AgIn0.35Ga0.65Te2 (#122), random mixed crystal by r2SCAN+rVV10 => mean atomic volume 31.3 Å3/atom
MgHg3S4 (P-43m), Hg on Mg's site, in the growth that favours it most by r2SCAN+rVV10 with HSE06 band edges (remark: further charges may be stable) => formation energy at the VBM for charge state +3 -0.27 eV, formation energy at the VBM for charge state +2 -0.32 eV, formation energy at the VBM for charge state 0 -0.05 eV